Si(100)-(2×1), with one OH and one H on each dimer, and every OH on the same side of the row, reaction Ru(dmbd)(CO)3 → Ru(dmbd)(CO)2* + CO (Ru(dmbd)(CO)3 = tricarbonyl(2,3-dimethylbutadiene)ruthenium), 1.18 nm² cell by HSE06-D3(BJ)//r²SCAN+rVV10 (remark: r2SCAN+rVV10 missed its lab check on barriers) -> ΔE‡ (from the adsorbed state) 1.77 eV, TS energy relative to separated reactants 1.04 eV
clean (111) surface of copper, reaction Hf(MeCp)2Me2 → Hf(MeCp)2Me* + Me* (Hf(MeCp)2Me2 = dimethylbis(methylcyclopentadienyl)hafnium), 1.48 nm² surface unit cell by optB88-vdW//r²SCAN+rVV10 (remark: r2SCAN+rVV10 missed its lab check on barriers) -> ΔE‡ (from the adsorbed state) 0.92 eV, TS energy relative to separated reactants -0.10 eV
amorphous Al2O3 with 7.2 OH per nm², reaction [C6H5N]H* + ZnEt2 → [C6H5N]ZnEt* + C2H6 (ZnEt2 = diethylzinc) at a full inhibitor layer of aniline (bound by aniline + OH* → C6H6N* + H2O; 4.5 per nm²), less one molecule per cell,, 1.11 nm² cell by HSE06-D3(BJ)//r²SCAN+rVV10 (remark: not checked against measurements; an unconfirmed saddle; crowded by its periodic images; one patch of a glass that a learned potential made; the slab has a lower form) -> ΔE‡ (from the adsorbed state) 1.50 eV
clean (0001) surface of cobalt, reaction HfCpCl3 → HfCl3* + C5H5* (HfCpCl3 = trichloro(cyclopentadienyl)hafnium), 0.84 nm² surface unit cell by RPBE//r²SCAN+rVV10 (remark: r2SCAN+rVV10 missed its lab check on barriers; from a constrained structure, not a true saddle) -> ΔE‡ (from the adsorbed state) 0.92 eV, TS energy relative to separated reactants 1.34 eV